Relaxed structures from a DFT study of Al on Zn's site in Zn4SeS3 (P-43m)

They can include metastable forms and reference structures, such as a clean host or a free molecule. Learned potentials proposed many of the starting structures, and made any amorphous part.

A periodic cell (AlS18Se6Zn23, charge +1), relaxed in r2SCAN with forces of up to 0.12 eV/Å left:
48
Lattice="-5.4591 -5.4591 5.4591 -5.4591 5.4591 5.4591 -5.4591 0 -10.9182" pbc="T T T"
Zn -6.875 1.37 -6.85
Se -10.916 0.006 -5.459
Se -5.463 0.001 -5.455
S -8.177 2.73 -5.462
Se -10.896 -5.44 -5.438
S -8.214 -2.772 -5.415
Al -9.523 -4.068 -4.069
Zn -9.516 1.401 -4.06
Zn -6.832 -1.385 -4.02
S -10.867 -2.767 -2.765
S -8.184 0.008 -2.735
S -2.724 0.004 -2.719
S -10.923 2.731 -2.725
S -5.467 2.735 -2.73
Zn -6.828 -4.031 -1.373
Zn -14.955 -1.419 -1.415
Zn -9.473 -1.385 -1.385
Zn -4.062 -1.388 -1.391
Zn -12.304 1.359 -1.426
Zn -6.854 1.405 -1.394
Zn -9.538 4.049 -1.384
S -8.186 -2.735 0.004
Se -10.911 -0.007 -0.01
Se -5.46 0.006 0.004
S -8.19 2.738 -0.008
Zn -9.517 -4.054 1.413
Zn -12.298 -1.408 1.382
Zn -6.853 -1.394 1.398
Zn -1.421 -1.416 1.418
Zn -9.505 1.396 1.399
Zn -4.072 1.407 1.404
Zn -6.861 4.071 1.398
S -5.455 -2.736 2.728
S -8.178 0 2.729
S -2.738 -0.012 2.736
S -13.68 0.051 2.693
S -10.906 2.724 2.73
S -5.462 2.744 2.735
Zn -6.875 -4.03 4.046
Zn -9.516 -1.392 4.048
Zn -4.094 -1.396 4.054
Zn -6.862 1.408 4.055
S -8.194 -2.73 5.458
Se -10.914 -0.004 5.454
S -8.185 2.737 5.457
Zn -6.867 -1.393 6.819
Zn -9.517 1.4 6.848
S -8.186 -0.017 8.177

A periodic cell (AlS18Se6Zn23, charge -1), relaxed in r2SCAN:
48
Lattice="-5.4591 -5.4591 5.4591 -5.4591 5.4591 5.4591 -5.4591 0 -10.9182" pbc="T T T"
Zn -6.805 1.302 -6.794
S -8.225 -2.732 -5.675
Se -10.888 -0.006 -5.468
S -8.166 2.706 -5.497
Se -10.741 -5.295 -5.311
Se -5.577 -0.141 -5.303
Zn -4.081 1.311 -4.056
Zn -9.491 1.426 -4.059
Zn -12.217 4.126 -4.065
Al -9.109 -3.767 -3.765
Zn -7.184 -1.786 -3.702
S -10.939 -2.732 -2.704
S -2.635 0.036 -2.7
S -8.219 0.068 -2.668
S -10.923 2.706 -2.728
Zn -7.297 -3.589 -1.897
Zn -12.319 1.341 -1.483
Zn -3.927 -1.354 -1.352
Zn -6.833 1.438 -1.385
Zn -9.537 -1.363 -1.349
Zn -14.976 -1.341 -1.345
Zn -9.608 3.985 -1.264
Se -5.43 0.006 0.01
S -8.135 2.73 0.05
S -8.26 -2.713 0.068
Se -10.957 0.036 0.053
Zn -12.297 -1.484 1.406
Zn -6.859 -1.411 1.384
Zn -9.442 1.39 1.431
Zn -4.051 1.444 1.408
Zn -6.763 4.143 1.361
S -10.87 -2.748 2.74
S -5.449 -2.747 2.669
S -2.7 0.029 2.697
S -13.716 -0.232 2.757
S -8.137 -0.02 2.756
S -10.679 2.758 2.785
S -5.432 2.778 2.755
Zn -4.098 -1.36 3.931
Zn -6.767 -4.052 4.104
Zn -9.558 -1.336 4.103
Zn -6.835 1.423 4.061
Se -11.021 0.126 5.318
S -8.186 -2.725 5.433
S -8.097 2.755 5.507
Zn -6.868 -1.416 6.821
Zn -9.544 1.355 6.76
S -8.205 -0.033 8.133

A periodic cell (AlS18Se6Zn23, atomic moments summing to 0.4 μB), relaxed in r2SCAN with forces of up to 0.14 eV/Å left:
48
Lattice="-5.4591 -5.4591 5.4591 -5.4591 5.4591 5.4591 -5.4591 0 -10.9182" pbc="T T T"
Zn -6.811 -1.341 -9.527
Zn -6.903 1.35 -6.824
S -8.19 -2.737 -5.573
S -8.21 2.722 -5.474
Se -5.482 -0.041 -5.433
Se -10.761 -5.302 -5.312
Zn -9.519 1.4 -4.059
Zn -6.92 -1.47 -4.014
Al -9.27 -3.827 -3.824
S -11.019 -2.742 -2.736
S -8.196 0.014 -2.732
S -2.686 0.001 -2.696
S -10.931 2.72 -2.748
S -5.439 2.708 -2.739
Zn -6.929 -4.011 -1.477
Zn -9.483 -1.466 -1.454
Zn -12.297 1.344 -1.455
Zn -4.045 -1.396 -1.397
Zn -14.985 -1.346 -1.366
Zn -6.862 1.41 -1.408
Zn -9.552 3.995 -1.365
S -8.205 -2.748 0.022
Se -10.897 -0.029 -0.025
Se -5.47 -0.006 -0.001
S -8.175 2.722 0.019
Zn -9.507 -4.103 1.412
Zn -12.283 -1.463 1.36
Zn -6.877 -1.405 1.398
Zn -9.508 1.381 1.395
Zn -4.082 1.414 1.403
Zn -6.838 4.08 1.392
S -5.478 -2.745 2.711
S -13.65 -0.119 2.725
S -8.186 -0.004 2.738
S -2.743 0.003 2.709
S -10.884 2.723 2.723
S -5.451 2.763 2.755
Zn -4.101 -1.388 3.994
Zn -6.815 -4.062 4.11
Zn -9.54 -1.388 4.056
Zn -6.857 1.408 4.057
S -8.214 -2.738 5.441
Se -10.95 0.032 5.413
Se -5.462 -0.011 5.454
S -8.149 2.764 5.467
Zn -6.922 -1.389 6.82
Zn -9.536 1.42 6.811
S -8.224 0.008 8.155

A periodic cell (AlS18Se6Zn23, charge -1), relaxed in r2SCAN with forces of up to 0.10 eV/Å left:
48
Lattice="-5.4591 -5.4591 5.4591 -5.4591 5.4591 5.4591 -5.4591 0 -10.9182" pbc="T T T"
Zn -6.825 -1.356 -9.525
Zn -6.913 1.339 -6.869
S -8.198 -2.713 -5.527
Se -5.454 -0.012 -5.475
S -8.234 2.677 -5.519
Se -10.796 -5.312 -5.297
Zn -9.548 1.414 -4.053
Zn -6.865 -1.409 -4.041
Zn -4.05 1.356 -4.001
Al -9.199 -3.805 -3.688
S -11.076 -2.716 -2.763
S -8.204 0.041 -2.742
S -2.684 -0.001 -2.677
S -10.999 2.675 -2.723
S -5.457 2.689 -2.712
Zn -7.476 -3.407 -1.954
Zn -9.461 -1.517 -1.482
Zn -4.032 -1.379 -1.366
Zn -12.362 1.318 -1.414
Zn -6.892 1.422 -1.385
Zn -9.565 3.925 -1.376
Se -10.922 -0.062 -0.038
Se -5.491 -0.002 0.024
S -8.195 2.704 0.054
S -8.236 -2.677 0.171
Zn -12.298 -1.533 1.338
Zn -6.81 4.135 1.349
Zn -9.549 1.358 1.404
Zn -4.11 1.43 1.417
Zn -6.883 -1.366 1.486
S -5.482 -2.748 2.742
S -13.698 -0.304 2.677
S -2.777 -0.016 2.705
S -10.828 2.788 2.713
S -8.225 0.017 2.79
S -5.489 2.773 2.755
Zn -4.115 -1.398 4.026
Zn -6.829 -4.065 4.134
Zn -9.639 -1.332 4.12
Zn -6.895 1.438 4.071
Zn -4.115 4.112 4.115
Se -11.091 0.143 5.322
S -8.264 -2.728 5.435
Se -5.496 -0.001 5.459
S -8.185 2.751 5.502
Zn -6.985 -1.375 6.81
Zn -9.624 1.357 6.779
S -8.279 0.001 8.167

A periodic cell (AlS18Se6Zn23, charge -1), relaxed in r2SCAN:
48
Lattice="-5.4591 -5.4591 5.4591 -5.4591 5.4591 5.4591 -5.4591 0 -10.9182" pbc="T T T"
Zn -6.819 -1.34 -9.5
Zn -6.945 1.344 -6.854
S -8.152 -2.767 -5.488
Se -5.418 0.014 -5.486
S -8.235 2.706 -5.488
Se -10.944 -0.01 -5.428
Se -10.786 -5.314 -5.28
Zn -6.822 -1.393 -4.061
Zn -9.533 1.416 -4.031
Zn -4.039 1.365 -3.982
Al -9.225 -3.769 -3.664
S -11.17 -2.775 -2.796
S -8.132 0.071 -2.764
S -10.965 2.706 -2.715
S -5.455 2.717 -2.722
S -2.695 -0.019 -2.647
Zn -8.918 -2.003 -1.926
Zn -7.085 -3.879 -1.589
Zn -4.054 -1.418 -1.367
Zn -12.269 1.276 -1.375
Zn -6.863 1.433 -1.379
Zn -9.532 3.981 -1.394
Zn -15.025 -1.333 -1.337
Se -10.791 -0.132 -0.129
Se -5.474 -0.006 0.028
S -8.183 2.731 0.037
S -8.161 -2.733 0.21
Zn -12.215 -1.459 1.261
Zn -9.57 1.326 1.336
Zn -4.086 1.414 1.429
Zn -6.845 4.113 1.387
Zn -6.854 -1.371 1.497
S -13.63 -0.198 2.659
S -2.797 -0.048 2.743
S -10.846 2.739 2.698
S -5.472 -2.75 2.784
S -8.2 0.037 2.773
S -5.471 2.773 2.757
Zn -4.095 -1.437 4.095
Zn -9.594 -1.346 4.063
Zn -6.865 1.429 4.085
Zn -6.83 -4.08 4.161
S -8.275 -2.726 5.427
Se -11.009 0.095 5.389
S -8.165 2.758 5.507
Zn -6.999 -1.384 6.827
Zn -9.574 1.41 6.837
S -8.26 0.021 8.181

A periodic cell (AlS36Se12Zn47, charge +1), relaxed in r2SCAN:
96
Lattice="5.4591 10.9182 5.4591 5.4591 5.4591 -10.9182 -5.4591 10.9182 -5.4591" pbc="T T T"
Zn 1.364 14.952 -12.299
Se 0 10.917 -10.916
S 2.725 13.647 -10.927
Se 0.004 16.375 -10.908
S 2.74 19.102 -10.904
Zn 4.045 9.526 -9.562
Zn 1.402 12.309 -9.51
Zn -1.418 14.967 -9.523
Zn 4.05 14.977 -9.523
Zn 1.405 17.777 -9.5
Zn 4.073 20.448 -9.504
Zn 6.869 23.23 -9.506
S 5.502 8.151 -8.218
S 2.748 10.902 -8.194
S -0.017 13.642 -8.182
S 5.455 13.647 -8.195
S 2.724 16.367 -8.187
S 5.454 19.097 -8.183
S 2.728 21.831 -8.188
S 5.456 24.562 -8.189
Zn 1.395 9.508 -6.878
Zn -1.381 12.272 -6.879
Zn 4.067 12.313 -6.862
Zn 1.389 14.971 -6.86
Zn 6.847 14.977 -6.865
Zn 4.047 17.771 -6.858
Zn 1.385 20.433 -6.868
Zn 6.843 20.433 -6.866
Zn 4.049 23.223 -6.853
Zn 4.041 6.814 -6.841
Zn 6.905 9.528 -6.834
Se 0.004 5.458 -5.456
S 2.735 8.184 -5.477
Se 0.011 10.917 -5.455
Se 5.471 10.907 -5.471
S 2.727 13.64 -5.47
S 8.19 13.655 -5.461
Se 5.457 16.375 -5.465
S 2.716 19.108 -5.465
S 8.181 19.096 -5.461
Se -5.438 10.925 -5.438
S -2.757 13.61 -5.416
Se -0.01 16.364 -5.447
Zn 1.409 6.851 -4.056
Zn -1.379 9.494 -4.095
Zn 4.061 9.511 -4.072
Al -4.064 12.311 -4.065
Zn 1.421 12.317 -4.053
Zn 6.865 12.315 -4.052
Zn 4.05 14.975 -4.075
Zn 1.409 17.773 -4.052
Zn 6.84 17.77 -4.058
Zn 4.054 20.427 -4.076
Zn -1.373 14.987 -4.012
Zn 9.491 14.95 -4.033
S -2.762 10.955 -2.762
S 2.727 5.443 -2.711
S -0.006 8.191 -2.733
S 5.449 8.181 -2.732
S 2.736 10.909 -2.735
S 0.016 13.642 -2.719
S 5.452 13.649 -2.743
S -2.718 16.385 -2.718
S 2.732 16.373 -2.728
S 8.184 16.375 -2.736
S 0 19.116 -2.729
S 5.449 19.107 -2.732
S 2.723 21.833 -2.734
Zn 1.361 4.066 -1.415
Zn -1.41 6.855 -1.412
Zn 4.06 6.853 -1.39
Zn 1.4 9.521 -1.407
Zn -1.371 12.342 -1.371
Zn 4.063 12.312 -1.409
Zn 1.415 14.99 -1.386
Zn 6.842 14.968 -1.406
Zn -1.379 17.786 -1.38
Zn 4.066 17.764 -1.404
Zn 1.428 20.409 -1.425
Se 0.006 5.469 0.004
S 2.725 8.188 -0.004
Se 0 10.915 0
Se 5.456 10.916 0.001
S 2.735 13.638 -0.005
S 8.184 13.649 -0.009
Se 0.009 16.382 0.01
S 2.729 19.102 0
Zn 1.412 6.869 1.411
Zn 4.053 9.518 1.389
Zn 1.408 12.324 1.408
Zn 6.86 12.312 1.385
Zn 4.051 14.975 1.385
S 2.737 10.917 2.737
S 5.457 13.638 2.724
S 2.731 16.367 2.732
Zn 4.042 12.336 4.043

A periodic cell (AlS36Se12Zn47, charge -1), relaxed in r2SCAN:
96
Lattice="5.4591 10.9182 5.4591 5.4591 5.4591 -10.9182 -5.4591 10.9182 -5.4591" pbc="T T T"
S 2.673 16.151 -13.677
Zn 1.338 14.857 -12.285
Se 5.317 16.499 -11.038
S 2.739 13.62 -10.898
Se 0.001 16.359 -10.92
S 2.678 19.142 -10.84
Zn 4.047 9.514 -9.55
Zn 4.09 15.049 -9.563
Zn 6.798 17.712 -9.577
Zn 1.406 12.299 -9.512
Zn -1.415 14.964 -9.529
Zn 1.397 17.757 -9.488
Zn 4.07 20.436 -9.514
S 0.017 8.191 -8.202
S 5.433 8.192 -8.175
S 2.745 10.905 -8.19
S 0.012 13.65 -8.207
S 5.451 13.677 -8.211
S 2.701 16.355 -8.164
S -0.011 19.069 -8.159
S 5.459 19.094 -8.196
S 2.71 21.828 -8.19
S 5.415 24.517 -8.204
S 8.152 10.998 -8.141
Zn -1.373 12.257 -6.957
Zn 1.407 9.523 -6.854
Zn 4.066 12.341 -6.883
Zn 6.859 14.982 -6.876
Zn 4.041 17.77 -6.878
Zn 1.391 20.416 -6.865
Zn 6.847 20.42 -6.875
Zn 4.028 23.209 -6.856
Zn 4.038 6.828 -6.849
Zn 6.858 9.554 -6.821
Zn 1.333 15.019 -6.783
S -2.769 13.608 -5.674
Se 0.005 5.463 -5.459
S 2.744 8.193 -5.46
Se 0 10.918 -5.455
S 2.744 13.654 -5.486
Se 5.454 16.38 -5.468
S 2.7 19.067 -5.464
S 8.187 19.096 -5.471
Se 5.452 21.823 -5.459
Se 5.431 10.949 -5.435
S 8.21 13.693 -5.448
Se -5.309 11.058 -5.318
Se -0.141 16.263 -5.325
Zn 1.418 6.863 -4.056
Zn -1.368 9.432 -4.092
Zn 1.471 12.298 -4.069
Zn 6.876 12.339 -4.065
Zn 4.054 14.973 -4.071
Zn 9.583 15.031 -4.089
Zn 1.322 17.725 -4.083
Zn 6.864 17.764 -4.067
Zn 4.041 20.392 -4.09
Zn 4.082 9.5 -4.025
Al -3.669 12.609 -3.77
Zn -1.74 14.588 -3.709
S 2.755 16.405 -2.755
S 2.715 21.786 -2.765
S 2.744 5.472 -2.744
S 0.025 8.171 -2.713
S 2.742 10.883 -2.72
S 5.454 13.647 -2.73
S 0.224 13.659 -2.72
S 8.19 16.366 -2.736
S 0.002 19.142 -2.711
Zn -1.846 12.785 -1.899
Zn 1.348 4.072 -1.514
Zn -1.392 6.851 -1.395
Zn 4.043 12.313 -1.411
Zn 1.484 15.01 -1.376
Zn 6.847 14.972 -1.408
Zn -1.389 17.812 -1.392
Zn 4.075 17.775 -1.428
Zn 4.083 6.814 -1.323
Zn 1.335 9.585 -1.334
Zn 1.376 20.472 -1.345
Se 0.022 5.446 -0.011
S 2.711 8.205 -0.004
Se 5.446 10.904 -0.015
S 2.741 13.628 0.023
S 8.173 13.634 -0.004
Se 0.006 16.373 -0.009
S 2.725 19.072 -0.027
Zn 1.401 6.885 1.397
Zn 4.037 9.515 1.403
Zn 6.849 12.287 1.385
Zn 4.047 14.967 1.385
Zn 1.401 17.759 1.4
S 2.74 10.932 2.74
S 5.424 13.613 2.693
S 2.732 16.368 2.733
Zn 4.11 12.274 4.111

A periodic cell (AlS18Se6Zn23, charge +1), relaxed in HSE06:
48
Lattice="-5.4591 -5.4591 5.4591 -5.4591 5.4591 5.4591 -5.4591 0 -10.9182" pbc="T T T"
Zn -6.878 -1.408 -9.491
S -8.197 -0.004 -8.176
Zn -6.865 1.363 -6.843
Se -10.911 0.015 -5.456
S -8.186 2.726 -5.475
Se -10.897 -5.437 -5.436
S -8.225 -2.77 -5.418
Se -5.461 -0.011 -5.442
Al -9.514 -4.07 -4.061
Zn -9.511 1.4 -4.057
Zn -6.843 -1.391 -4.018
S -10.874 -2.771 -2.771
S -8.184 0.007 -2.725
S -2.723 0.005 -2.721
S -10.928 2.722 -2.728
Zn -6.838 -4.016 -1.384
Zn -14.954 -1.406 -1.419
Zn -9.473 -1.396 -1.388
Zn -4.053 -1.39 -1.391
Zn -12.3 1.362 -1.411
Zn -6.851 1.41 -1.393
Zn -9.55 4.045 -1.385
S -8.188 -2.733 0.018
Se -10.898 -0.011 -0.011
Se -5.462 0 -0.002
S -8.183 2.753 -0.015
Zn -9.525 -4.054 1.42
Zn -12.299 -1.413 1.365
Zn -6.851 -1.391 1.406
Zn -9.499 1.407 1.387
Zn -4.082 1.399 1.408
Zn -6.858 4.069 1.403
S -10.928 -2.709 2.732
S -5.447 -2.745 2.72
S -13.676 0.034 2.696
S -8.191 0.003 2.723
S -10.898 2.731 2.725
S -5.461 2.743 2.746
Zn -6.874 -4.031 4.043
Zn -4.098 -1.391 4.049
Zn -9.513 -1.391 4.057
Zn -6.865 1.399 4.053
Se -10.934 -0.002 5.44
S -8.197 -2.743 5.466
S -8.17 2.74 5.461
Zn -6.868 -1.39 6.815
Zn -9.515 1.394 6.832
S -8.176 -0.005 8.176

A periodic cell (AlS18Se6Zn23, net moment 1 μB), relaxed in HSE06:
48
Lattice="-5.4591 -5.4591 5.4591 -5.4591 5.4591 5.4591 -5.4591 0 -10.9182" pbc="T T T"
Zn -6.806 -1.344 -9.525
Zn -6.898 1.34 -6.835
S -8.185 -2.732 -5.56
S -8.198 2.718 -5.483
Se -5.485 -0.044 -5.431
Se -10.77 -5.31 -5.309
Zn -9.522 1.406 -4.068
Zn -6.917 -1.47 -4.004
Zn -4.051 1.351 -4.041
Al -9.276 -3.824 -3.826
S -11.013 -2.735 -2.732
S -8.197 0.025 -2.738
S -2.685 0.002 -2.688
S -10.929 2.717 -2.742
S -5.443 2.704 -2.734
Zn -6.932 -4.005 -1.481
Zn -9.474 -1.463 -1.458
Zn -12.304 1.344 -1.458
Zn -4.047 -1.391 -1.392
Zn -14.989 -1.344 -1.355
Zn -6.864 1.408 -1.401
Zn -9.551 3.994 -1.361
S -8.211 -2.754 0.025
Se -10.907 -0.038 -0.042
Se -5.465 0.004 0.004
S -8.175 2.721 0.029
Zn -12.283 -1.463 1.36
Zn -6.88 -1.399 1.389
Zn -9.518 1.368 1.385
Zn -4.085 1.423 1.409
Zn -6.836 4.088 1.394
S -5.482 -2.744 2.698
S -13.656 -0.111 2.721
S -8.179 0.005 2.736
S -2.75 -0.005 2.705
S -10.874 2.72 2.724
S -5.455 2.771 2.761
Zn -9.54 -1.383 4.048
Zn -4.104 -1.397 3.994
Zn -6.806 -4.064 4.111
Zn -6.852 1.41 4.064
S -8.222 -2.742 5.43
Se -10.946 0.042 5.411
Se -5.459 -0.016 5.454
S -8.148 2.768 5.467
Zn -6.923 -1.397 6.81
Zn -9.523 1.418 6.816
S -8.219 -0.009 8.155

A periodic cell (AlS18Se6Zn23, charge -1), relaxed in HSE06 with forces of up to 0.13 eV/Å left:
48
Lattice="-5.4591 -5.4591 5.4591 -5.4591 5.4591 5.4591 -5.4591 0 -10.9182" pbc="T T T"
Zn -6.747 -1.323 -9.526
Zn -6.802 1.3 -6.795
S -8.25 -2.751 -5.671
Se -10.887 -0.007 -5.465
S -8.167 2.709 -5.502
Se -10.722 -5.275 -5.292
Se -5.576 -0.135 -5.306
Zn -4.081 1.304 -4.054
Zn -9.491 1.424 -4.064
Al -9.104 -3.764 -3.762
Zn -7.183 -1.784 -3.717
S -10.929 -2.751 -2.72
S -2.628 0.036 -2.692
S -8.221 0.069 -2.669
S -10.925 2.703 -2.731
Zn -7.288 -3.606 -1.887
Zn -12.324 1.338 -1.48
Zn -9.542 -1.367 -1.353
Zn -6.829 1.435 -1.385
Zn -14.979 -1.329 -1.336
Zn -3.932 -1.349 -1.347
Zn -9.615 3.985 -1.263
Se -5.431 0.01 0.015
S -8.137 2.727 0.049
S -8.261 -2.717 0.069
Se -10.961 0.033 0.05
Zn -12.304 -1.478 1.407
Zn -6.856 -1.415 1.382
Zn -9.451 1.386 1.429
Zn -4.054 1.447 1.409
Zn -6.766 4.144 1.357
S -5.446 -2.75 2.671
S -10.87 -2.745 2.738
S -13.743 -0.227 2.74
S -2.701 0.031 2.694
S -8.135 -0.019 2.754
S -10.683 2.763 2.785
S -5.431 2.786 2.759
Zn -4.099 -1.358 3.933
Zn -6.756 -4.054 4.115
Zn -9.56 -1.332 4.102
Zn -6.83 1.421 4.062
Se -11.018 0.127 5.322
S -8.185 -2.724 5.432
S -8.089 2.761 5.508
Zn -6.86 -1.421 6.821
Zn -9.54 1.358 6.755
S -8.204 -0.036 8.129

A periodic cell (AlS18Se6Zn23, charge +1), relaxed in DD-RSH-CAM with forces of up to 0.15 eV/Å left:
48
Lattice="-5.4591 -5.4591 5.4591 -5.4591 5.4591 5.4591 -5.4591 0 -10.9182" pbc="T T T"
Zn -6.872 -1.402 -9.494
S -8.195 -0.005 -8.174
Zn -6.859 1.368 -6.848
Se -10.909 0.014 -5.454
S -8.183 2.727 -5.476
Se -10.883 -5.423 -5.422
S -8.238 -2.784 -5.403
Se -5.463 -0.011 -5.445
Al -9.516 -4.071 -4.062
Zn -9.511 1.403 -4.057
Zn -6.847 -1.396 -4.022
S -10.859 -2.784 -2.784
S -13.634 -0.006 -2.741
S -8.186 0.006 -2.727
S -2.721 0.005 -2.719
S -10.929 2.724 -2.726
Zn -6.844 -4.019 -1.39
Zn -14.956 -1.401 -1.413
Zn -9.477 -1.4 -1.392
Zn -4.054 -1.392 -1.392
Zn -12.306 1.367 -1.406
Zn -6.852 1.408 -1.394
Zn -9.547 4.053 -1.391
S -8.191 -2.735 0.017
Se -10.901 -0.012 -0.013
Se -5.462 0 -0.001
S -8.185 2.755 -0.019
Zn -9.527 -4.056 1.421
Zn -12.305 -1.406 1.368
Zn -6.851 -1.394 1.406
Zn -9.499 1.406 1.383
Zn -4.082 1.399 1.411
Zn -6.859 4.068 1.403
S -10.931 -2.706 2.731
S -5.444 -2.747 2.722
S -8.191 0.002 2.723
S -13.691 0.05 2.682
S -10.9 2.728 2.722
S -5.461 2.745 2.749
Zn -6.869 -4.034 4.048
Zn -9.512 -1.393 4.058
Zn -4.092 -1.396 4.055
Zn -6.863 1.398 4.055
Se -10.935 -0.002 5.438
S -8.195 -2.744 5.469
S -8.168 2.742 5.461
Zn -6.861 -1.395 6.82
Zn -9.514 1.392 6.83

A periodic cell (AlS18Se6Zn23, net moment 1 μB), relaxed in DD-RSH-CAM with forces of up to 0.13 eV/Å left:
48
Lattice="-5.4591 -5.4591 5.4591 -5.4591 5.4591 5.4591 -5.4591 0 -10.9182" pbc="T T T"
Zn -6.796 -1.334 -9.531
Zn -6.894 1.337 -6.837
S -8.2 -2.749 -5.551
S -8.199 2.719 -5.488
Se -5.489 -0.049 -5.426
Se -10.744 -5.284 -5.283
Zn -9.522 1.411 -4.068
Zn -6.924 -1.478 -4.005
Zn -4.052 1.346 -4.038
Al -9.274 -3.82 -3.823
S -11.005 -2.752 -2.747
S -8.198 0.026 -2.74
S -2.679 0.003 -2.683
S -10.935 2.719 -2.742
S -5.443 2.706 -2.736
Zn -6.94 -4.005 -1.49
Zn -9.475 -1.471 -1.466
Zn -12.307 1.341 -1.454
Zn -4.046 -1.391 -1.391
Zn -6.864 1.409 -1.401
Zn -9.554 3.998 -1.364
Zn -14.995 -1.333 -1.346
S -8.214 -2.756 0.027
Se -10.903 -0.043 -0.047
Se -5.465 0.005 0.005
S -8.175 2.724 0.028
Zn -12.285 -1.459 1.357
Zn -6.88 -1.4 1.39
Zn -9.518 1.365 1.382
Zn -4.086 1.424 1.411
Zn -6.834 4.09 1.393
S -5.483 -2.748 2.699
S -13.673 -0.102 2.705
S -8.178 0.005 2.738
S -2.75 -0.008 2.704
S -10.872 2.72 2.722
S -5.454 2.776 2.766
Zn -9.542 -1.381 4.05
Zn -4.104 -1.4 3.996
Zn -6.796 -4.07 4.122
Zn -6.85 1.41 4.066
S -8.222 -2.746 5.428
Se -10.953 0.049 5.405
Se -5.457 -0.016 5.457
S -8.142 2.773 5.47
Zn -6.92 -1.401 6.809
Zn -9.523 1.418 6.812
S -8.222 -0.011 8.154

A periodic cell (AlS18Se6Zn23, charge -1), relaxed in DD-RSH-CAM:
48
Lattice="-5.4591 -5.4591 5.4591 -5.4591 5.4591 5.4591 -5.4591 0 -10.9182" pbc="T T T"
Zn -6.744 -1.319 -9.517
Zn -6.797 1.293 -6.794
S -8.25 -2.751 -5.659
Se -10.886 -0.004 -5.467
S -8.162 2.709 -5.51
Se -10.725 -5.272 -5.292
Se -5.594 -0.155 -5.285
Zn -9.489 1.43 -4.066
Zn -4.087 1.291 -4.042
Al -9.098 -3.763 -3.756
Zn -7.157 -1.771 -3.727
S -10.922 -2.764 -2.723
S -2.622 0.037 -2.684
S -8.216 0.074 -2.673
S -10.932 2.698 -2.725
Zn -7.244 -3.644 -1.849
Zn -12.334 1.331 -1.48
Zn -9.527 -1.381 -1.365
Zn -6.831 1.436 -1.385
Zn -14.975 -1.321 -1.335
Zn -3.93 -1.343 -1.338
Zn -9.624 3.981 -1.256
Se -10.959 0.025 0.04
Se -5.437 0.012 0.021
S -8.268 -2.734 0.078
S -8.134 2.734 0.051
Zn -6.768 4.155 1.349
Zn -12.308 -1.473 1.409
Zn -6.864 -1.42 1.379
Zn -9.451 1.378 1.42
Zn -4.058 1.454 1.415
S -5.447 -2.75 2.66
S -10.874 -2.742 2.74
S -13.751 -0.221 2.745
S -2.705 0.033 2.697
S -8.133 -0.017 2.754
S -10.671 2.764 2.786
S -5.436 2.801 2.76
Zn -4.1 -1.362 3.934
Zn -6.754 -4.041 4.118
Zn -9.568 -1.324 4.093
Zn -6.83 1.426 4.058
Se -11.043 0.147 5.291
S -8.199 -2.718 5.427
S -8.082 2.766 5.511
Zn -9.544 1.361 6.739
Zn -6.853 -1.432 6.817
S -8.21 -0.04 8.11
